## Co5CuIn6 (Cmmm)
SevenNet-0 (machine-learned potential) results
minimum optical phonon frequency ω_min at the Γ point (imaginary modes negative): 17.02 1/cm

## TaNb2P3 (Immm), at 3 GPa
DFT-PBEsol results
cell volume per atom: 15.6 Å3/atom

## Nb₂Mo₅ (C2/m)
MACE-MPA-0 (machine-learned potential) results
minimum optical phonon frequency ω_min at the Γ point (imaginary modes negative): 128.5 1/cm

## strontium bromide (SrBr₂) (P6₃/mmc)
DFT-PBEsol results
ΔH_f: -2.13 eV atom⁻¹
measured: SrBr2 (P4/n): formation enthalpy = -715.9 kJ/mol (298 K)

## InAsS₂ (C2/m)
DFT-r2SCAN results
ΔH_f: -0.46 eV atom⁻¹

## BaPt₃Cu₂ (P6/mmm), +2.4% uniaxial strain along [0001]
DFT (LDA) results
computed band gap: 0.00 eV

## Ti4CoSe8 (C2/m)
DFT-HSE06 results
net magnetic moment μ: 0.08 μ_B/atom

## LaTeO (Cmce), +1.5% biaxial strain in the (001) plane
DFT-r2SCAN results
D(E) averaged from about 0.4 eV below to about 0.4 eV above E_F: 0.182 states/eV per atom
elastic strain energy: 3.965 meV/atom
direction-averaged in-plane stress σ_ip (positive for tension): 1.821 GPa